First-principles data

Calculations on Cd2Pb5Se2Te5 [No. 160] with MACE-MPA-0 (machine-learned potential) yield a G_Hill of 11.42 GPa, an aggregate Young's modulus Y (VRH) of 31.42 GPa, a C11 of 54.85 GPa, a C12 of 38.98 GPa, a C13 of 31.86 GPa and a C33 of 62.37 GPa.
With PBEsol, we obtain for ordered Zr0.75Ti0.25O2 [No. 65] a G_Hill of 98.61 GPa, an aggregate Young's modulus Y (VRH) of 256.5 GPa, a Poisson's ratio ν_H in the Hill approximation of 0.300, a polycrystalline longitudinal sound velocity of 8.191 km/s and a v_t (polycrystal) of 4.374 km/s.
Calculations on MnC18N5H16O4 [No. 2] (+4.5% axial strain along [001] at fixed cross-section) with rVV10 (remark: doubtful) yield a hole effective mass m_h* harmonically averaged over directions of 1.363 m_e.
With PET-OMat-S (machine-learned potential), we obtain for H4CrNBr3 [P63] a formation enthalpy of -0.67 eV per atom.
Calculations on BaFe2SnO6 [P4/mmm] with optB88-vdW (remark: doubtful: it includes the strain energy of another functional's geometry) yield a formation enthalpy of -1.88 eV per atom.
Calculations on ZnPb3SSe3 [No. 38] (1 GPa) with PBEsol yield an average volume per atom of 26.1 Å3/atom.
With RPA@r2SCAN, we obtain for CuNiMg2 [No. 225] a formation enthalpy of -0.10 eV per atom.
Calculations on ZrHfO2Se2 [No. 25] (2 GPa) with PBEsol yield a lattice constant a of 3.910 Å, a b-axis lattice constant of 3.920 Å, a unit-cell edge length c of 7.502 Å, a crystal density of 6.638 g/cm³, a mean nearest-neighbour (NN) spacing of 2.207 Å and a shortest Hf nearest-neighbour distance of 1.965 Å.